DFT results

a (010)-oriented orthorhombic Mg$_{5}$Rh$_{6}$Te surface in Cmmm, orthorhombic (13.1 Å film) was studied in BEEF-vdW, where its density of states within about 0.2 eV of the Fermi level equals 0.417 states/eV per atom. Within PBEsol+D3(BJ), a (10$\bar{1}$1)-oriented rhombohedral ordered Ga$_{0.4}$Al$_{0.6}$ surface in R$\bar{3}$m, rhombohedral (10.0 Å film) is found to have a density of states within about 0.2 eV of the Fermi level of 0.415 states/eV per atom. Within HSE03, the (110) surface of Au8Ge in I4/mmm (6.2 Å film) (remark: doubtful) is found to have a density of states within about 0.2 eV of the Fermi level of 0.367 states/eV per atom. Within optB86b-vdW, a (110) thin film of MgYPt$_{2}$ (about 7 Å thick, with Al for the outermost Mg) is found to have a density of states within about 0.2 eV of the Fermi level of 0.349 states/eV per atom.